Task: estimate the DFT (LDA) result for a Ti-on-Cd substitution (TiCd) in CdP<sub>2</sub> (space group Pna2<sub>1</sub>) (1/8 substitution).
Answer: M<sub>tot</sub> per cell 2 Bohr magnetons and maximum local spin moment 1.115 Bohr magnetons

Q: What does DFT-r2SCAN give for a neutral As vacancy in In2Al2P3As (space group Cmm2) (32-atom cell)?
A: The M<sub>tot</sub> per cell is 1 Bohr magnetons and the maximum local spin moment is 0.111 Bohr magnetons.

Q: What does DFT-r2SCAN give for a Rh-on-Mg substitution (RhMg) in zincblende MgSe (x_Rh = 12.5%)?
A: The M<sub>tot</sub> per cell is 3 Bohr magnetons and the maximum local spin moment is 1.874 Bohr magnetons.

Q: What does DFT-PBEsol give for a F-on-O substitution (F<sub>O</sub>) (site 2 of 2) in TaV<sub>2</sub>MoO<sub>6</sub> (space group P1) (1/18 substitution) (remark: doubtful)?
A: The M<sub>tot</sub> per cell is 7.999 Bohr magnetons and the maximum local spin moment is 1.630 Bohr magnetons.

Q: What does PBEsol+SOC give for Mn substituting for Cu in stannite Cu2CdSnSe4 (space group I-42m) (25% Mn) (remark: doubtful: the moment doesn't fit the electron count, so bands are partly filled on this k-mesh)?
A: The M<sub>tot</sub> per cell is 4.39 Bohr magnetons, the maximum local spin moment is 4.080 Bohr magnetons and the maximum absolute local orbital moment is 0.026 Bohr magnetons.

Q: What does optB86b-vdW give for an In-on-Ni substitution (InNi) in NiTl<sub>2</sub>OsO<sub>6</sub> (space group Fm-3m) (1/4 substitution) (remark: not the ground state; doubtful: the moment doesn't fit the electron count, so bands are partly filled on this k-mesh)?
A: The M<sub>tot</sub> per cell is 6.228 Bohr magnetons and the maximum local spin moment is 1.564 Bohr magnetons.

Task: estimate the PBEsol+SOC result for a Ti-on-Mo substitution (TiMo) in tetragonal BaMoO<sub>4</sub> (1/4 substitution).
Answer: M<sub>tot</sub> per cell 2 Bohr magnetons, maximum local spin moment 0.558 Bohr magnetons and maximum absolute local orbital moment 0.003 Bohr magnetons

Q: What does EV93 give for Bi substituting for Ge in CaGeP2O8 (space group C2/c) (1 in 4)?
A: The M<sub>tot</sub> per cell is 1.006 Bohr magnetons and the maximum local spin moment is 0.243 Bohr magnetons.

Q: What does AM05 give for a neutral vacancy on the As sublattice (VAs) in GaAl<sub>3</sub>As<sub>4</sub> (space group I-42m) (32-atom simulation cell) (remark: doubtful: the moment doesn't fit the electron count, so bands are partly filled on this k-mesh)?
A: The M<sub>tot</sub> per cell is 0.699 Bohr magnetons and the maximum local spin moment is 0.088 Bohr magnetons.

Q: What does DFT-r2SCAN give for O substituting for F in rutile MgF2 (space group P42/mnm) (6.25% O)?
A: The M<sub>tot</sub> per cell is 1 Bohr magnetons and the maximum local spin moment is 0.804 Bohr magnetons.

Task: estimate the r²SCAN+rVV10 result for a neutral vacancy on the O sublattice (VO) in MgMnTeO<sub>6</sub> (space group P312) (27-atom simulation cell) (remark: not the ground state).
Answer: M<sub>tot</sub> per cell 9 Bohr magnetons and maximum local spin moment 2.788 Bohr magnetons

Task: estimate the r²SCAN+D3(BJ) result for an As-on-S substitution (AsS) in SrLa<sub>2</sub>S<sub>2</sub>F<sub>4</sub> (space group I4/mmm) (1/8 substitution).
Answer: M<sub>tot</sub> per cell 1 Bohr magnetons and maximum local spin moment 0.583 Bohr magnetons

Task: estimate the r²SCAN+rVV10 result for a neutral Ba vacancy (site 2 of 2) in Ba3Ti2PbO9 (space group P-3m1) (30-atom cell).
Answer: M<sub>tot</sub> per cell 2 Bohr magnetons and maximum local spin moment 0.212 Bohr magnetons

Task: estimate the RS-DDH result for a Sb-on-Te substitution (SbTe) in KTe (space group P6<sub>3</sub>/mmc) (1/16 substitution).
Answer: M<sub>tot</sub> per cell 1 Bohr magnetons and maximum local spin moment 0.426 Bohr magnetons

Task: estimate the DFT-r2SCAN result for a Bi-on-Te substitution (BiTe) in Cd<sub>3</sub>S<sub>2</sub>Te (space group Fdd2) (1/4 substitution).
Answer: M<sub>tot</sub> per cell 1 Bohr magnetons and maximum local spin moment 0.299 Bohr magnetons

Task: estimate the r²SCAN+rVV10 result for a neutral vacancy on the O sublattice (VO) in CdCoC<sub>2</sub>O<sub>6</sub> (space group R-3) (40-atom simulation cell).
Answer: M<sub>tot</sub> per cell 12 Bohr magnetons and maximum local spin moment 2.658 Bohr magnetons

Task: estimate the DFT-PBEsol result for a Ni-on-Ge substitution (NiGe) in α-cristobalite GeO<sub>2</sub> (space group P4<sub>1</sub>2<sub>1</sub>2) (1/8 substitution).
Answer: M<sub>tot</sub> per cell 4 Bohr magnetons and maximum local spin moment 1.971 Bohr magnetons

Q: What does DFT-r2SCAN give for a Mn-on-Co substitution (MnCo) (site 1 of 2) in Ru<sub>7</sub>Co<sub>3</sub> (space group P-6m2) (x_Mn = 16.7%) (remark: doubtful)?
A: The M<sub>tot</sub> per cell is 11 Bohr magnetons.

Task: estimate the r²SCAN+D3(BJ)-ATM result for a neutral vacancy on the In sublattice (VIn) in Sr<sub>2</sub>InSbO<sub>6</sub> (space group P2<sub>1</sub>/c) (40-atom simulation cell).
Answer: M<sub>tot</sub> per cell 3 Bohr magnetons and maximum local spin moment 0.492 Bohr magnetons

Q: What does BEEF-vdW give for an Au-on-Mo substitution (AuMo) in layered hexagonal MgMoN<sub>2</sub> (1/8 substitution) (remark: doubtful)?
A: The M<sub>tot</sub> per cell is 0.249 Bohr magnetons and the maximum local spin moment is 0.058 Bohr magnetons.

Q: What does DFT-PBEsol give for a neutral Al vacancy in InGa2AlP4 (space group I-4) (40-atom cell) (remark: doubtful: the moment doesn't fit the electron count, so bands are partly filled on this k-mesh)?
A: The M<sub>tot</sub> per cell is 0.524 Bohr magnetons and the maximum local spin moment is 0.047 Bohr magnetons.

Task: estimate the DFT-PBEsol result for a P-on-S substitution (PS) (site 1 of 6) in Cd<sub>7</sub>ZnS<sub>8</sub> (space group Amm2) (1/16 substitution) (remark: doubtful).
Answer: M<sub>tot</sub> per cell 0.333 Bohr magnetons and maximum local spin moment 0.118 Bohr magnetons

Task: estimate the DFT-r2SCAN result for a neutral S vacancy (site 1 of 2) in TiS2 (space group I4/m) (36-atom cell) (remark: doubtful: the moment doesn't fit the electron count, so bands are partly filled on this k-mesh).
Answer: M<sub>tot</sub> per cell 0.667 Bohr magnetons and maximum local spin moment 0.413 Bohr magnetons

Task: estimate the DFT-PBEsol result for a Cd-on-Al substitution (CdAl) (site 1 of 5) in Ga<sub>3</sub>Al<sub>5</sub>N<sub>7</sub>P (space group P3m1) (1/15 substitution) (remark: doubtful).
Answer: M<sub>tot</sub> per cell 0.119 Bohr magnetons and maximum local spin moment 0.024 Bohr magnetons

Q: What does rVV10 give for K substituting for V (9-fold site) in beta-V2O5 (space group P21/m) (1 in 8)?
A: The M<sub>tot</sub> per cell is 1.996 Bohr magnetons and the maximum local spin moment is 0.617 Bohr magnetons.

Q: What does DFT-r2SCAN give for a neutral Sn antisite on the In site (SnIn) in In<sub>2</sub>SnMoO<sub>8</sub> (space group Cmmm) (24-atom simulation cell) (remark: doubtful: a missing or small moment may come from starting with too little spin, or none)?
A: The M<sub>tot</sub> per cell is 0.001 Bohr magnetons and the maximum local spin moment is 0.001 Bohr magnetons.

Q: What does TASK give for a neutral vacancy on the Y sublattice (VY) (site 3 of 3) in Y<sub>6</sub>TaNbO<sub>14</sub> (space group C2/m) (44-atom simulation cell)?
A: The M<sub>tot</sub> per cell is 3 Bohr magnetons and the maximum local spin moment is 0.749 Bohr magnetons.

Task: estimate the DFT-PBEsol result for a vanadium-on-Si substitution in Hf<sub>2</sub>GeSiO<sub>8</sub> (space group Cmm2) (1/4 substitution).
Answer: M<sub>tot</sub> per cell 1 Bohr magnetons and maximum local spin moment 0.776 Bohr magnetons

Task: estimate the r²SCAN+rVV10 result for a Hf-on-Y substitution (HfY) in YScO<sub>3</sub> (space group Pnma) (1/8 substitution).
Answer: M<sub>tot</sub> per cell 1 Bohr magnetons and maximum local spin moment 0.210 Bohr magnetons

Task: estimate the DFT-PBEsol result for a neutral vacancy on the Mn sublattice (VMn) in RbMnCl<sub>2</sub>Br (space group I4/mcm) (40-atom simulation cell).
Answer: M<sub>tot</sub> per cell 3 Bohr magnetons and maximum local spin moment 4.289 Bohr magnetons

Q: What does DFT-PBEsol give for a P-on-O substitution (PO) (next to 1 Ni and 2 W) in NiWO<sub>4</sub> (space group P2/c) (1/16 substitution) (remark: not the ground state)?
A: The M<sub>tot</sub> per cell is 5.022 Bohr magnetons and the maximum local spin moment is 1.309 Bohr magnetons.

Task: estimate the DFT-PBEsol result for a neutral Cr antisite on the Na site (CrNa) in Na<sub>2</sub>CrO<sub>4</sub> (space group I-42m) (28-atom simulation cell).
Answer: M<sub>tot</sub> per cell 5 Bohr magnetons and maximum local spin moment 2.472 Bohr magnetons